At the r2SCAN+rVV10 level, the etch step (*NH)(*O)2SiF + HF(g) + HF(g) → (*O)2SiF2···*NH2 + HF(g) (HF adding across the Si-N back bond, with a second HF as the proton's relay; NH in place of one of the site's O neighbours) on OH-covered SiO₂ (101) surface (α-cristobalite model) with 4.9 (Si-O)3Si-OH groups per nm² (surface area of 1.63 nm² per cell) (remark: this method missed its lab check on barriers; a better way to the gas may need less) shows an overall barrier (largest rise from any state to a later one, desorption included) of 0.72 eV.
At the DFT (PBEsol) level, a (001) superlattice of rutile TiO2 and GeO2 (1 and 3 cation planes in turn, stress-free, space group Cmmm, the ideal rutile cell's axes a ≤ b) (remark: the same calculation in r2SCAN+rVV10 missed its lab check; undoped rutile TiO2 comes out much too soft) shows a soft-mode frequency along a of 114 cm-1, a soft-mode frequency along b of 114 cm-1, a soft-mode frequency along c of 402 cm-1, a soft-mode share of the ionic permittivity along a of 0.31, a soft-mode share of the ionic permittivity along b of 0.31 and a soft-mode share of the ionic permittivity along c of 0.13.